Simulation summary

Calculations on a free-standing (100) film of 6 cation layers cut from polar orthorhombic (Pca21) HfO2 (polar axis c, in-plane lattice relaxed, with areas as cut, bare) with r2SCAN+rVV10 (remark: not checked against measurements; the film left that phase as it relaxed, and what it became depends on the search) yield a lower principal in-plane strain from the bulk's lattice (positive if tensile) of -6.21 %, a higher principal in-plane strain from the bulk's lattice (positive if tensile) of 7.83 % and an energy gained by relaxing the in-plane lattice of 117.8 meV per cation.